Calculated properties

When FeAgKCl5 in #15 is calculated with HSE06 hybrid DFT, the largest sphere-integrated Fe moment magnitude is 3.93 μB and the largest sphere-integrated Cl moment magnitude is 0.14 μB.
We ran r2SCAN+U on RuNiAcO6 in #149 and found that its C11 is 242 GPa, its C12 is 125 GPa, its C13 is 106 GPa, its C33 is 198 GPa, its C44 is 55.5 GPa and its C15 is 25.9 GPa.
We ran r2SCAN meta-GGA on GaNi2Ge in #4 and found that its ratio of absorption cross-section to particle volume for a small sphere suspended in water at wavelengths of 400 to 700 nm is 15 μm²/μm³ and its ratio of absorption cross-section to particle volume for a small sphere suspended in water at wavelengths of 700 to 1350 nm is 3.5 μm²/μm³.
We ran r2SCAN meta-GGA on In2CaBa2O6 in #139 and found that its energy offset between the first and second valence bands is 0.09 eV.
We ran HSE06 hybrid DFT on In2CaF6 in #15 and found that its theoretical lowest direct bandgap is 4.12 eV and its theoretical E_g (with SOC) is 4.02 eV.
When skutterudite Ge3Ir2S3 is calculated with r2SCAN meta-GGA, the ratio of bulk to shear moduli (K/G) is 1.53, the longitudinal sound velocity v_L is 5.59 km s⁻¹, the transverse acoustic velocity is 3.30 km s⁻¹, the average speed of sound is 3.66 km s⁻¹, the Debye temperature is 415 K and the glass limit of κ_lat is 0.98 W/(m·K).
We ran r2SCAN meta-GGA on Sn4Ag3MgLa2 in #115 and found that its mean imaginary dielectric constant ε₂ due to interband transitions at wavelengths of 800 to 2500 nm is 23.
When CuLa3O6 in #10 is calculated with r2SCAN meta-GGA, the principal EFG component V_zz at the Cu site is -11.2 ×10²¹ V/m², the asymmetry parameter η of the Cu EFG tensor is 0.08, the abs(C_Q) for Cu is 59.8 MHz and the frequency of the uppermost Cu NQR line is 29.9 MHz.